According to rev-vdW-DF2, trigonal PbZnNCl (P3m1, no. 156) (-3% biaxial strain in the (0001) plane) has a lattice constant a of 3.479 Å, a lattice constant c of 8.267 Å, a density of 6.171 g/cm³, a mean distance to the nearest neighbour of 2.109 Å, a shortest distance from Cl to its first shell of neighbours of 2.424 Å and a longest distance from Cl to its first shell of neighbours of 2.424 Å.
According to DFT-PBE, trigonal Ag2CuSn (P3m1, no. 156) (at 2.5 GPa) has a lattice constant a of 3.060 Å, a lattice constant c of 8.953 Å, a density of 9.103 g/cm³, a mean distance to the nearest neighbour of 2.760 Å, a shortest distance from Cu to its first shell of neighbours of 2.688 Å and a longest distance from Cu to its first shell of neighbours of 3.060 Å.
At the DFT-r2SCAN level, 10H-silicon carbide (P3m1, no. 156) (-1% uniaxial strain along [1-100]) shows a lattice constant a of 3.056 Å, a lattice constant c of 25.19 Å, a density of 3.248 g/cm³, a mean distance to the nearest neighbour of 1.874 Å, a shortest distance from Si to its first shell of neighbours of 1.873 Å and a longest distance from Si to its first shell of neighbours of 1.893 Å. When unstrained SiC (10H, P3m1) is measured, a = 3.08, c = 25.18 Å. When unstrained SiC (α (6H), P63mc) is measured, the density is 3.2 g/cm³.
At the DFT-PBE level, monoclinic BaSrTi2O6 (BST50) (Pm, no. 6) (at 2 GPa) shows a lattice constant a of 4.006 Å, a lattice constant b of 3.948 Å, a lattice constant c of 7.997 Å, a density of 5.470 g/cm³, a mean distance to the nearest neighbour of 2.060 Å and a shortest distance from Ba to its first shell of neighbours of 2.782 Å.
According to DFT-r2SCAN, SnSiGe2 (Pmm2) has a lattice constant a of 4.124 Å, a lattice constant b of 4.137 Å, a lattice constant c of 17.54 Å, a density of 4.862 g/cm³, a mean distance to the nearest neighbour of 2.504 Å and a shortest distance from Sn to its first shell of neighbours of 2.572 Å.
According to DFT-PBEsol, tetragonal PbSc2Te4 (I-4m2, no. 119) (at 3 GPa) has a lattice constant a of 5.901 Å, a lattice constant c of 11.69 Å, a density of 6.590 g/cm³, a mean distance to the nearest neighbour of 2.851 Å and a mean distance from the Sc site to its 6 nearest neighbours of 2.913 Å.
At the r2SCAN+rVV10 level, monoclinic Bi4Sb2STe8 (C2/m, no. 12) shows a lattice constant a of 20.87 Å, a lattice constant b of 4.309 Å, a lattice constant c of 14.34 Å, a density of 7.094 g/cm³, a mean distance to the nearest neighbour of 3.028 Å and a β of the conventional cell of 129.3 °.
At the DFT-PBE level, hexagonal SmFe6As3P (P-6m2, no. 187) shows a lattice constant a of 6.774 Å and a lattice constant c of 3.676 Å.